compound & space group & case & method & remark & result \\
\hline
the (31-41) twin boundary in hcp Re & - & - & RPBE & the same calculation in r2SCAN missed its lab check & grain boundary energy 1.533 J/m² \\
L12 HfRh$_3$ & - & - & GGA-PBEsol & not checked against measurements & squared Drude plasma energy 37.1 eV² \\
amorphous InGaZnO_x (In/Ga/Zn molar ratio 10/1/1) & - & O atom (bonded to 4 In at 2.11 to 2.30 Å) (the higher in coupling of 2 such), defect-free, melt-quenched sample 3 & r2SCAN with semicore states & such values missed their lab check; a learned potential made the glass & quadrupole coupling C_Q of ¹⁷O 2.21 MHz \\
bare Mo(110) versus amorphous Si3N4 with 4.3 NH2 and 4.3 NH per nm² & - & initial uptake of bis(tert-butylimido)bis(dimethylamido)molybdenum after the inhibitor acetylacetone (enol) (100 Pa; a layer with a one-molecule gap in each cell wherever it stays), precursor at 10 Pa & transition-state theory on r2SCAN+rVV10 (no better than guessing on published processes) & this method missed its lab check on sticking probabilities; first steps on ideal surfaces, not a film's selectivity; one patch of a glass that a learned potential made; the limits are for a further step that takes 1 s or no time; the slab has a lower form; this approach missed its lab check on selectivity; uptake on Mo(110) may be too low & lower limit of log10 of the uptake rate on Mo(110) over that on Si3N4 (350 °C) -12.5; upper limit of log10 of the uptake rate on Mo(110) over that on Si3N4 (350 °C) -11.1 \\
gaseous MoO2(NEt2)⁺ & - & singlet, cation of: (diethylamido)dioxomolybdenum & ωB97X-D3(BJ) & - & zero-point energy 3.995 eV \\
CoSi$_2$ (cobalt disilicide) & #225 & Zn incorporated on the Si sublattice & r2SCAN + defect scattering theory & not checked against measurements & residual resistivity in the dilute limit 7.00 μΩ cm per at.% \\
bare Ir(111) & - & C atom (in C10H8Ru; bonded to 2 C and Ru, and to Ir of the surface; one of 2 alike) of reacted RuCp2 (split into C10H8Ru (on Ir) and 2 × H (on Ir)), coverage 0.98 per nm² & RPBE ΔSCF on r2SCAN+rVV10 geometries & not checked against measurements; other products may be lower & core-level C 1s binding-energy shift (relative to C bonded to H, 2 C and Ru in gaseous RuCp2, after adding the adsorbate-free surface's work function) -0.34 eV \\
gaseous Ta(NtBu)(NMe2)3 & - & name: (tert-butylimido)tris(dimethylamido)tantalum & PBE0-D3(BJ)//ωB97X-D3(BJ) & not checked against measurements; the ion is at best metastable & adiabatic electron affinity -0.38 eV; anion vertical detachment energy 0.63 eV \\